r²SCAN+U predicts that the Cr$_5$O$_{12}$(100) surface (Pbcn) (on: anion) has a H adsorption energy at an anion site of -0.99 eV.
r²SCAN+rVV10 gives CoMgLiO$_3$ (C2/m) a mass density of 4.63 g cm⁻³, an energy relative to the most stable decomposition products of 26 meV atom⁻¹ and an E$_{coh}$ of 5.00 eV atom⁻¹.
r2SCAN meta-GGA gives Ag8Al7TcF32 (P-1) an average volume per atom of 12.6 Å³ per atom.
r2SCAN meta-GGA predicts that Al$_4$Zr$_6$N$_3$ (Cmcm) has a mass density of 5.68 g cm⁻³ and an energy relative to the most stable decomposition products of 81 meV atom⁻¹.
r2SCAN meta-GGA gives Sc$_2$Se$_2$S (Fddd) a surface energy weighted by Wulff facet area fractions of 0.51 J/m², a largest {hkl} Wulff area fraction of 40 %, a flatness of the crystal's equilibrium form of 1.13, a Wulff shape elongation of 1.08, a sphericity of the Wulff shape of 0.87 and an E$_{form}$ (5 nm NP) of -1.938 eV atom⁻¹.
r2SCAN meta-GGA gives the Al$_2$InZr(111) surface (P4/mmm) a WF of 4.28 eV.
r2SCAN meta-GGA predicts that Y2RhIrW2O12 (Pc) has a formation energy per atom of -2.39 eV atom⁻¹.
DFT-LDA predicts that the SnPbYGe(081) surface (Cmcm) has a surface energy γ of 0.69 J/m².
r2SCAN meta-GGA predicts that the (10-13) surface of HoScRe3Os (P63mc) has a surface energy γ of 2.58 J/m².
the study of adsorption in HSE06+D4 (starting from r²SCAN's structures) predicts that the ordered Sr$_{0.5}$Ca$_{0.5}$ZnO$_2$(101) surface (P2$_1$/m) has a ΔE$_{ads}$ of H (HSE06-D4) of 0.35 eV.
r2SCAN meta-GGA predicts that Pd$_2$Hf$_3$Te (I4/mmm) has a formation energy per atom of -0.54 eV atom⁻¹.
HSE06 hybrid DFT gives HgGa2Se2S2 (P-4m2) a calculated energy gap of 1.22 eV.
GGA-PBEsol gives Au$_3$CuY$_3$NaSi$_4$ (P6$_3$/mmc) an average volume per atom of 19.7 Å³ per atom.
HSEsol gives BeLa$_2$GeO$_6$ (Fm-3m) an average volume per atom of 10.3 Å³ per atom.
r2SCAN meta-GGA predicts that the Hf$_2$La$_2$O$_5$S$_2$(001) surface (I4/mmm) has a surface energy γ of 0.42 J/m².
r2SCAN meta-GGA predicts that Cu3Ir4O12 (Im-3) (remark: the magnetic order is undecided) has a maximum local moment m$_{max}$ of 0.43 μB, a magnetisation μ$_{0M}$ of 0.30 T, an absolute DOS spin polarization at E$_F$ of 10 % and a lowest energy among non-FM spin configurations, referenced to FM of 0.0 meV per magnetic atom.
the study of a defect (r²SCAN+rVV10, against HSE06's band edges) predicts that interstitial H in HgAl2F6 (Fd-3m) has a defect formation energy E$_f$ (E$_F$ at midgap, most favorable chemical potentials) of 2.43 eV.
r2SCAN meta-GGA predicts that the (10-1) surface of Mg16Sb8N23F (P1) (remark: may be polar) has a surface energy γ of 1.46 J/m².
r²SCAN+D4 gives Cd$_2$FeRuP$_4$O$_{14}$ (P-1) a bulk modulus B$_0$ of 95 GPa.
r²SCAN+rVV10 gives SbB$_4$Br$_4$ (P4/nnc) a calculated energy gap of 1.73 eV.
r2SCAN meta-GGA gives the (010) surface of BaGeN2 (Cmce) an ionization potential of 1.96 eV.
r2SCAN meta-GGA gives Ga$_5$Bi$_3$O$_{12}$ (Ia-3d) (face: (1 0 0)) a surface energy of the most stable (100) termination of 0.76 J/m².
r2SCAN meta-GGA predicts that Pd$_2$Ni$_{13}$Ta$_5$ (I4/mmm) has an elastic shear modulus of 100 GPa and a tensile modulus of 263 GPa.
r2SCAN meta-GGA predicts that CsPd4S2 (Cmmm) has a bulk modulus B$_0$ of 54 GPa.